Computed values

Task: estimate the r2SCAN+D3(BJ) result for a neutral platinum vacancy (site 1 of 3) in Zr₂Pt₃S₃Se₇ (P3m1, #156) (45-atom supercell, elemental reference states).
Answer: defect formation energy 4.45 eV

Task: estimate the PBE result for CoNiGeSi (P2₁, #4).
Answer: formation enthalpy -0.33 eV per atom

Task: estimate the r2SCAN+rVV10 result for the Ge₂SiC(112̄0) surface (P3m1, #156) (3.5 Å thin film).
Answer: ionization potential (IP) 4.59 eV

Task: estimate the PBEsol result for PtNiCuAl₃ (P4mm, #99).
Answer: formation enthalpy -0.61 eV per atom